Simulation summary

When NbTi3Hf4 in #25 is calculated with r2SCAN meta-GGA, the width of hyperbolic range is 0.00 eV and the mean interband ε2 from 800 to 2500 nm is 43.

We ran r2SCAN+rVV10 on CuTa2S4 in P3m1 and found that its width of hyperbolic range is 0.28 eV and its mean interband ε2 from 800 to 2500 nm is 2.2.

We ran r2SCAN meta-GGA on CuNi4Ba2Si4 in #12 and found that its width of hyperbolic range is 0.00 eV and its mean interband ε2 from 800 to 2500 nm is 25.

We ran r2SCAN meta-GGA on ordered Mg7Ga0.5Al0.5 in #38 and found that its width of hyperbolic range is 0.00 eV and its mean interband ε2 from 800 to 2500 nm is 87.

When ZnCu2Mg2 in #15 is calculated with r2SCAN meta-GGA, the width of hyperbolic range is 0.00 eV and the mean interband ε2 from 800 to 2500 nm is 49.

We ran r2SCAN+rVV10 on Y4SiSbSe2 in P2/m and found that its width of hyperbolic range is 0.00 eV and its mean interband ε2 from 800 to 2500 nm is 3.0.

When Pd2RhCr in #123 is calculated with r2SCAN meta-GGA, the width of hyperbolic range is 0.00 eV and the mean interband ε2 from 800 to 2500 nm is 58.

We ran r2SCAN meta-GGA on In3Sc5 in #193 and found that its width of hyperbolic range is 0.00 eV and its mean interband ε2 from 800 to 2500 nm is 34.

When AuMg3Ba4 in #123 is calculated with r2SCAN meta-GGA, the width of hyperbolic range is 0.00 eV and the mean interband ε2 from 800 to 2500 nm is 19.

When Zn4Ca5Ge in #123 is calculated with r2SCAN meta-GGA, the width of hyperbolic range is 0.00 eV and the mean interband ε2 from 800 to 2500 nm is 20.

We ran r2SCAN meta-GGA on SnInSc6 in #123 and found that its width of hyperbolic range is 0.00 eV and its mean interband ε2 from 800 to 2500 nm is 30.

When Ag2NdGe2 in #139 is calculated with r2SCAN meta-GGA, the width of hyperbolic range is 0.00 eV and the mean interband ε2 from 800 to 2500 nm is 31.

We ran r2SCAN meta-GGA on ScCu5Ga7 in Imm2 and found that its width of hyperbolic range is 0.00 eV and its mean interband ε2 from 800 to 2500 nm is 44.

When AlGa6In2 in #65 is calculated with r2SCAN meta-GGA, the width of hyperbolic range is 0.00 eV and the mean interband ε2 from 800 to 2500 nm is 88.

We ran r2SCAN meta-GGA on Ga3Zn4PdLa2 in #115 and found that its width of hyperbolic range is 0.00 eV and its mean interband ε2 from 800 to 2500 nm is 38.

We ran r2SCAN meta-GGA on In4Ag3PtBa2 in #115 and found that its width of hyperbolic range is 0.00 eV and its mean interband ε2 from 800 to 2500 nm is 37.

We ran r2SCAN meta-GGA on Zn10LaBa in #47 and found that its width of hyperbolic range is 0.00 eV and its mean interband ε2 from 800 to 2500 nm is 40.

When Y4NbN5 in I4 is calculated with r2SCAN meta-GGA, the width of hyperbolic range is 0.00 eV and the mean interband ε2 from 800 to 2500 nm is 9.2.

When Zn4Sr5 in #12 is calculated with r2SCAN meta-GGA, the width of hyperbolic range is 0.00 eV and the mean interband ε2 from 800 to 2500 nm is 34.

We ran r2SCAN meta-GGA on Au6Mg8Sc in #148 and found that its width of hyperbolic range is 0.00 eV and its mean interband ε2 from 800 to 2500 nm is 34.

When ZnAg2Mg3Y3 in #189 is calculated with r2SCAN meta-GGA, the width of hyperbolic range is 0.00 eV and the mean interband ε2 from 800 to 2500 nm is 36.

When Pt3MoW in #12 is calculated with r2SCAN meta-GGA, the width of hyperbolic range is 0.00 eV and the mean interband ε2 from 800 to 2500 nm is 67.

We ran r2SCAN meta-GGA on LaSc2Pd4Zn in R-3m and found that its width of hyperbolic range is 0.00 eV and its mean interband ε2 from 800 to 2500 nm is 50.

We ran r2SCAN meta-GGA on Ga2Ni9Ti in #123 and found that its width of hyperbolic range is 0.00 eV and its mean interband ε2 from 800 to 2500 nm is 55.

We ran r2SCAN meta-GGA on CaCu in Cmcm and found that its width of hyperbolic range is 0.00 eV and its mean interband ε2 from 800 to 2500 nm is 26.

When Zn7Ag2 in #63 is calculated with r2SCAN meta-GGA, the width of hyperbolic range is 0.00 eV and the mean interband ε2 from 800 to 2500 nm is 44.

We ran r2SCAN meta-GGA on ZnRh5B2 in #71 and found that its width of hyperbolic range is 0.00 eV and its mean interband ε2 from 800 to 2500 nm is 43.

When Zn8CaLi3 in #156 is calculated with r2SCAN meta-GGA, the width of hyperbolic range is 0.00 eV and the mean interband ε2 from 800 to 2500 nm is 65.

When Sn2Ir3Ca in #191 is calculated with r2SCAN meta-GGA, the width of hyperbolic range is 0.00 eV and the mean interband ε2 from 800 to 2500 nm is 28.

We ran r2SCAN meta-GGA on ZnPd3Y4 in #25 and found that its width of hyperbolic range is 0.00 eV and its mean interband ε2 from 800 to 2500 nm is 42.

We ran r2SCAN meta-GGA on SrCa2Cu2 in P4/mbm and found that its width of hyperbolic range is 0.00 eV and its mean interband ε2 from 800 to 2500 nm is 35.

When ordered AuSn0.5Ge0.5 in #166 is calculated with r2SCAN meta-GGA, the width of hyperbolic range is 0.00 eV and the mean interband ε2 from 800 to 2500 nm is 22.